crystal; theory; remark; log10 of the backward rate constant in s⁻¹ (300 °C, per site at unit coverages)
reaction TaH3Cp2* + H* → TaH3(Cp)* + CpH* on Si-terminated TaSi2(10-12); harmonic transition-state theory on optB88-vdW//rev-vdW-DF2; "the same calculation in rev-vdW-DF2 missed its lab check on barriers; the surface itself rearranges; a lower path, on which other bonds change too, may exist; only an estimate, as no saddle converged; further bonds break past the saddle"; -9.1
*MoHOCl₂ → *MoOCl₂ + *H over Mo(110); harmonic transition-state theory on RPBE//rev-vdW-DF2; only an estimate, as no saddle converged; 9.6